We ran r²SCAN+rVV10 on the reaction SiH4(g) → SiH3* + H* (dissociative adsorption) at the two atoms of one dimer (bare As and bare As) on clean (001) surface of GaAs in the β2(2×4) structure (the dimer is a top one, 2.55 nm² cell) and found that its d(Si–As) at the TS (bond formed) is 2.42 Å, its d(H–As) at the TS (bond formed) is 1.82 Å, its d(Si–H) at the TS (bond cleaved) is 1.95 Å and its lower-bound estimate of the transition structure's imaginary frequency is 408 1/cm.
We ran LDA on the P21/c monoclinic phase of Hf0.5Zr0.5O2 with Al dopants on 12.5% of cation sites and Nb co-dopants on 12.5% (stress-free, one quasi-random Hf12Zr12Al4Nb4O64 cell) (remark: not checked against measurements) and found that its smallest of the three pseudocubic lattice parameters is 5.004 Å, its length of the middle pseudocubic axis is 5.056 Å and its pseudocubic long-axis length is 5.221 Å.
When Ti-doped polar orthorhombic Hf0.5Zr0.5O2 (Pca2₁) with Ti on 18.8% of cation sites (stress-free, one quasi-random Hf13Zr13Ti6O64 cell, single domain, axis 1 the long one and 3 along the polarization as counted from fluorite) is calculated with HSE06 (remark: not checked against measurements), the C11 is 111 GPa, the C22 is 348 GPa, the C33 is 338 GPa, the C23 is 99 GPa, the C13 is -3 GPa and the C12 is 43 GPa.
When gaseous ScEtCl2 (name: dichloro(ethyl)scandium) is calculated with ωB97X-D3(BJ), the center-to-ligand Sc-C separation is 2.113 Å, the center-to-ligand Sc-Cl separation is 2.304 Å, the C–Sc–Cl interatomic angle is 115 ° and the ∠Cl–Sc–Cl is 130 °.
When the gas-phase reaction AlH2Et → AlH + C2H6 is calculated with transition-state theory on r²SCAN-D4//PBE0-D3(BJ) (remark: not checked against measurements), the log10 k∞ (s⁻¹) at 200 °C is -11.6, the log10 k∞ (s⁻¹) at 300 °C is -7.3 and the log10 k∞ (s⁻¹) at 400 °C is -4.3.
When the reaction O-H* + Ru(tmm)(CO)3 → O-Ru(CO)3(tmm·H)* (Ru(tmm)(CO)3 = tricarbonyl(trimethylenemethane)ruthenium) on methylated amorphous SiO2 (a model of SiOCH), with 2.8 Si-CH3 and 1.4 OH per nm² (1.45 nm² cell, gas at 10 Pa) is calculated with transition-state theory on ωB97M-V//r²SCAN+rVV10 (remark: r2SCAN+rVV10 missed its lab check on sticking probabilities; one patch of a glass that a learned potential made; the product can fall back, so it assumes a further step that takes 1 s; the saddle may be that of another motion; the slab may have a lower form), the lg(r_net / s⁻¹) per site, competing pathways excluded, T = 150 °C is -8.8, the lg(r_net / s⁻¹) per site, competing pathways excluded, T = 250 °C is -7.3, the lg(r_net / s⁻¹) per site, competing pathways excluded, T = 350 °C is -7.5 and the lg(r_net / s⁻¹) per site, competing pathways excluded, T = 450 °C is -8.3.
When the pre-reaction complex of the gas-phase oxidative addition MoCl4 + N2H4 → Mo(NH2)2Cl4 (triplet) is calculated with ωB97X-D3(BJ), the entropy change from the isolated reactants at 298 K and 1 bar is -157.4 J/(mol K), the Hirshfeld charge of the first reactant fragment is -0.21 e and the excess of spin-up over spin-down electrons on the first reactant's atoms is 1.97.
We ran r²SCAN ΔSCF on r²SCAN+rVV10 geometries on a C atom (bonded to 3 H and C; one of 4 alike) of intact adsorbed Si(OEt)4 on bare Ir(111) (coverage 0.98 per nm²) (remark: not checked against measurements) and found that its core-level C 1s binding-energy shift (relative to C bonded to 3 H and C in gaseous Si(OEt)4, after adding the adsorbate-free surface's work function) is -0.33 eV, its initial-state part of the C 1s shift (relative to C bonded to 3 H and C in gaseous Si(OEt)4, after adding the adsorbate-free surface's work function) is 1.50 eV and its final-state (screening) part of the C 1s shift (relative to C bonded to 3 H and C in gaseous Si(OEt)4, after adding the adsorbate-free surface's work function) is -1.83 eV.
We ran transition-state theory on rev-vdW-DF2//r²SCAN+rVV10 on tetrakis(dimethylamido)hafnium adsorbed on a full inhibitor layer of trimethoxy(propyl)silane (bound by Si(nPr)(OMe)3 + H* → SiC5H13O2* + CH4O; 2.0 per nm²), less one molecule per cell, on amorphous WO3 with 4.1 OH/nm² (model of the native oxide on W) (1.46 nm² cell) (remark: not checked against measurements; one patch of a glass that a learned potential made; with estimated vibrations) and found that its Arrhenius activation energy for molecular desorption (250 °C) is 0.90 eV, its log10 of the rate constant for non-dissociative desorption in s⁻¹ at 150 °C is 8.4, its log10 of the rate constant for non-dissociative desorption in s⁻¹ at 250 °C is 10.5 and its log10 of the rate constant for non-dissociative desorption in s⁻¹ at 350 °C is 11.8.
We ran r2SCAN on a Zn atom (neighbours O at 1.96, 1.99, 2.08 and 2.32 Å; nearest metal Ga at 2.78 Å; 1.64 Å from the defect) at an O vacancy (charge +1; the missing O was bonded to 2 Ga and 1 Zn; nearest metals Zn at 1.6 Å, Ga at 1.7 Å, Ga at 2.7 Å, Ga at 3.2 Å and Ga at 3.5 Å) in amorphous Ga-Zn oxide (Ga:Zn = 2:1) (remark: a learned potential made the glass; this form is never the stable one in HSE06) and found that its site-projected s spin magnetisation (PAW sphere) is 0.029 electrons, its n_p↑ − n_p↓ within the atomic PAW sphere is 0.039 electrons and its d-projected spin population within the atomic PAW sphere is 0.013 electrons.
We ran LDA on La-substituted wurtzite AlN (8.33% of all cation sites) with neighboring c-plane cation layers filled one by one (stress-free, Al44La4N48 cell, uniform polarization reversal through the layered hexagonal structure) (remark: not checked against measurements) and found that its ferroelectric switching barrier is 262.6 meV per formula unit, its total energy change on polarization reversal with the dopant configuration frozen is 0.0 meV per formula unit and its half the switched polarization along c is 128.2 μC cm⁻².
When a Br substitutional on O in baddeleyite-type HfO2 (on the O site with 3 Hf neighbours at a mean 2.08 Å, net spin 1 μB at charge +2 and 0 μB at charge +1) is calculated with DD-r²SCAN (remark: it has rearranged away from the named sites; one charge is never the lowest (negative U); such values missed their lab check), the PL FWHM (0 K, electron capture, initial charge +2) is 0.54 eV.
When AlH2(acac) adsorbed on Al-terminated θ-CuAl2(001) (acac: acetylacetonate) is calculated with rev-vdW-DF2 (remark: this method missed its lab check; the surface itself rearranges), the adsorption energy ΔE_ads (exothermic negative) is -2.23 eV and the formation energy taking Al(s), CH4(g), H2O(g) and H2(g) as the reference states is 2.00 eV.
We ran LAK on r²SCAN geometries on an O atom (bonded to 2 In and 1 Zn; to 3 In and 1 Zn without the defect; 3.78 Å from the defect) at an O vacancy holding two H (charge +2; as one H on metal and a hydroxyl; the missing O was bonded to 2 In, 1 Ga and 1 Zn; nearest metals Ga at 1.9 Å, Zn at 2.1 Å, In at 2.3 Å, In at 2.5 Å and Zn at 3.3 Å) in InGaZnO4 (amorphous, quench rate = 3 K/ps) (remark: such values missed their lab check; a learned potential made the glass) and found that its ¹⁷O C_Q is 4.70 MHz.
When an H atom (of a hydroxyl; nearest O at 0.975 and 2.18 Å; its O has In at 2.13 Å (which has 6 O), In at 2.18 Å (6 O), In at 2.25 Å (6 O)) at interstitial H (charge +1; as a hydroxyl; nearest metals In at 2.4 Å, In at 2.5 Å, In at 2.6 Å, Ga at 3.1 Å and In at 3.1 Å) in In-Ga-Zn oxide (amorphous, 3:1:1 metal atomic ratio) is calculated with HSE06 on r²SCAN geometries (remark: such values missed their lab check, which had only other elements; a learned potential made the glass), the electric quadrupole coupling constant C_Q of the ²H nucleus is 0.270 MHz and the quadrupolar asymmetry is 0.01.
We ran optB88-vdW//rev-vdW-DF2 on CCHCHCHC* dissociation to CCHCHCC* + H* at the (111) surface of copper (remark: the same calculation in rev-vdW-DF2 missed its lab check; a much lower path may exist) and found that its E_a from the adsorbed reactant is 1.84 eV.